First-principles data

## BaAl$_{2}$Te$_{4}$ (barium aluminum telluride) (Cccm)
PBEsol results
direction-averaged hole mass m$_{h}$ (harmonic mean): 0.329 m_0
Hill-averaged shear modulus G$_{H}$: 14.84 GPa
Young's modulus E in the Hill approximation: 37.02 GPa
VRH Poisson's ratio: 0.247
aggregate compressional wave velocity V$_{P}$: 3.010 km/s

## BaCaLaNbO$_{6}$ (I$\bar{4}$)
WC results
remark: doubtful
direction-averaged hole mass m$_{h}$ (harmonic mean): 2.474 m_0

## S$_{2}$TeZn$_{3}$ (I$\bar{4}$m2)
LDA results
remark: doubtful
direction-averaged hole mass m$_{h}$ (harmonic mean): 0.249 m_0

## Rb3HCl2 (P-3m1)
r2SCAN+rVV10 results
remark: doubtful
direction-averaged hole mass m$_{h}$ (harmonic mean): 7.927 m_0

## Ga$_{2}$Rb$_{2}$SeTe$_{3}$ (C2)
PBEsol results
direction-averaged hole mass m$_{h}$ (harmonic mean): 0.466 m_0
Hill-averaged shear modulus G$_{H}$: 8.81 GPa
Young's modulus E in the Hill approximation: 23.10 GPa
VRH Poisson's ratio: 0.311
aggregate compressional wave velocity V$_{P}$: 2.647 km/s

## P$_{2}$PdS$_{6}$ (Pmna)
PBEsol results
direction-averaged hole mass m$_{h}$ (harmonic mean): 0.743 m_0
highest Γ-point phonon frequency of the simulation cell: 608.5 cm-1

## SrPbO$_{2}$ (strontium lead oxide) (Pmc2$_{1}$)
mBJ results
direction-averaged hole mass m$_{h}$ (harmonic mean): 0.462 m_0

## AgHgNaSeSiTe$_{3}$ (P1)
LDA results
direction-averaged hole mass m$_{h}$ (harmonic mean): 0.699 m_0